Calculated properties

We ran OFR2 on Al₂Rh₃IrW₂ (#63) and found that its density of states N(E) averaged over approximately EF ± 0.4 eV is 0.350 states/eV per atom.